DFT results

- Ta<sub>5</sub>NbC<sub>3</sub>N<sub>3</sub> (space group Imm2, no. 44), neutral C-on-N antisite defect (next to 5 Ta), 36-atom cell, chemical potentials of the pure elements: DFT (PBEsol) ΔE<sub>f</sub> 2.6 eV
- Bi2Ru2O7 (space group I41/amd), neutral H interstitial, 44-atom cell, from the pure elements: DFT (r2SCAN) (remark: doubtful) ΔE<sub>f</sub> 0.3 eV
- Hf<sub>2</sub>CN (space group R-3m, no. 166), neutral C-on-N antisite defect, 28-atom cell, chemical potentials of the pure elements: PET-OMat-S (machine-learned potential) ΔE<sub>f</sub> 1.5 eV
- CsFeS<sub>2</sub> (space group Imm2, no. 44), neutral missing Fe atom, 32-atom cell, chemical potentials of the pure elements: r2SCAN+rVV10 (remark: doubtful: it includes the strain energy of another functional's geometry) ΔE<sub>f</sub> 4.3 eV